Simulation summary

amorphous InGaZnO4 (cooled at 270 K/ps), In atom (with a share of the trapped electrons; neighbours O at 2.17, 2.24, 2.26, 2.26 and 2.49 Å; nearest metal In at 2.95 Å; 4.81 Å from the defect) at an O vacancy holding one H (charge -1; as H on metal; the missing O was bonded to 2 In and 1 Ga; nearest metals Ga at 1.6 Å, In at 2.1 Å, In at 2.7 Å, Ga at 3.5 Å and Ga at 3.6 Å) / HSE06 ΔSCF on r²SCAN geometries (remark: not checked against measurements; a learned potential made the glass; it may ionize in a larger cell; metals trap two of the electrons, and in HSE06 such forms are almost never as stable as charge +1; without the cell's charged background, about 0.2 eV higher per unit of positive charge) / core-level In 3d binding-energy shift (relative to its element's mean in the defect-free film): -0.24 eV
monoclinic hafnium oxide (space group P2<sub>1</sub>/c, no. 14), N interstitial (N<sub>i</sub>), net magnetization 0 μB (q = +1), 1 μB (q = 0), metastable geometry for q = +1 / DD-r²SCAN (remark: a lower electronic state was found; the host also self-traps holes; such values missed their lab check) / vertical emission energy if radiative (hole capture at charge 0): 0.51 eV
O-deficient, Al-doped monoclinic ZrO<sub>2</sub> (P21/c), 12.5% of cation sites holding Al and 3.12% of O sites empty for charge neutrality, zero pressure, one Zr<sub>28</sub>Al<sub>4</sub>O<sub>62</sub> SQS / HSE06 on r²SCAN+rVV10 geometries (remark: not checked against measurements; the polar phase is strongly distorted) / energy relative to the polar Pca21 phase: -33.3 meV per formula unit
a random diamond-cubic Si0.167Ge0.833 alloy / DFT-r2SCAN / mean Bader charge of Ge: -0.05 e / mean Bader charge of Si: 0.27 e